With DFT-PBE, we obtain for a molybdenum-on-manganese substitution (MoMn) (site 1 of 2) in triclinic Mn4Al11 (substituted fraction x = 1/8) (remark: doubtful: the moment doesn't fit the electron count, so bands are partly filled on this k-mesh) a total magnetization of the cell of 3.112 μB and a maximum local spin moment of 1.576 μB.
With DFT-PBEsol, we obtain for a neutral phosphorus vacancy defect (VP) (site 2 of 8) in ordered In0.25Ga0.5Al0.25P (space group No. 160) (supercell size: 48 atoms) (remark: doubtful) a total magnetization of the cell of 0.499 μB and a maximum local spin moment of 0.034 μB.
Calculations on a neutral mercury vacancy defect (VHg) (site 3 of 3) in HgS (space group No. 186) (supercell size: 36 atoms) with revPBE (remark: doubtful) yield a total magnetization of the cell of 0.452 μB and a maximum local spin moment of 0.068 μB.
With TPSS, we obtain for a phosphorus-on-sulfur substitution (PS) in MoSSe (space group No. 187) (25% P doping) (remark: doubtful) a total magnetization of the cell of 0.149 μB and a maximum local spin moment of 0.107 μB.
Calculations on a platinum-on-ruthenium substitution (PtRu) in 6H-perovskite LiBa3Ru2O9 (substituted fraction x = 1/4) with DFT (r2SCAN) (remark: not the ground state) yield a total magnetization of the cell of 6 μB and a maximum local spin moment of 1.186 μB.
Calculations on a neutral silicon vacancy defect (VSi) (next to 3 Ge and 1 Si) in ordered Si0.5Ge0.5 (space group No. 25) (supercell size: 32 atoms) with DFT-PBE (remark: doubtful) yield a total magnetization of the cell of 0.357 μB and a maximum local spin moment of 0.018 μB.
With DFT-PBE, we obtain for a neutral silicon vacancy defect (VSi) (next to 5 Co, 2 Ir and 6 Si) in IrCo3Si4 (space group No. 146) (supercell size: 32 atoms) (remark: doubtful: the moment doesn't fit the electron count, so bands are partly filled on this k-mesh) a total magnetization of the cell of 3.574 μB and a maximum local spin moment of 0.382 μB.
Calculations on a neutral nitrogen vacancy defect (VN) (site 7 of 8) in ScB7N8 (space group No. 8) (supercell size: 48 atoms) with PBE+D2 (remark: doubtful) yield a total magnetization of the cell of 1 μB.
With PBE+D3(BJ), we obtain for a carbon-on-nitrogen substitution (CN) (site 2 of 4) in α-Si3N4 (substituted fraction x = 1/16) (remark: doubtful) a total magnetization of the cell of 0.500 μB and a maximum local spin moment of 0.182 μB.
With DFT-PBEsol, we obtain for a neutral titanium vacancy defect (VTi) in GeTiO4 (space group No. 216) (supercell size: 24 atoms) a total magnetization of the cell of 4 μB.
Calculations on a nitrogen-on-oxygen substitution (NO) (next to 1 Mg and 3 Zn) in ordered Mg0.5Zn0.5O (space group No. 31) (doped with 25% nitrogen and biaxially strained by +1% in the (001) plane (tetragonal {100})) with WC (remark: doubtful: the moment doesn't fit the electron count, so bands are partly filled on this k-mesh) yield a total magnetization of the cell of 0.632 μB and a maximum local spin moment of 0.255 μB.
Calculations on a neutral silicon vacancy defect (VSi) in cristobalite SiO2 (space group No. 92) (supercell size: 24 atoms) with DFT (r2SCAN) yield a total magnetization of the cell of 4 μB.
Calculations on a carbon-on-nitrogen substitution (CN) (site 1 of 2) in beta-Sn3N4 (12.5% C doping) with DFT (LDA) (remark: doubtful) yield a total magnetization of the cell of 0.140 μB and a maximum local spin moment of 0.123 μB.
Calculations on a hafnium-on-yttrium substitution (HfY) in YCuZnP2 (space group No. 156) (substituted fraction x = 1/6) with DFT-PBEsol (remark: doubtful) yield a total magnetization of the cell of 0.307 μB and a maximum local spin moment of 0.068 μB.
Calculations on neutral interstitial hydrogen (H_i) in cubic MnZrF6 (supercell size: 32 atoms) with optB88-vdW yield a total magnetization of the cell of 21 μB and a maximum local spin moment of 4.626 μB.
Calculations on neutral interstitial yttrium (Y_i) in YLuCl6 (space group No. 174) (supercell size: 24 atoms) with DFT-PBE (remark: doubtful: the moment doesn't fit the electron count, so bands are partly filled on this k-mesh) yield a total magnetization of the cell of 1.141 μB and a maximum local spin moment of 0.761 μB.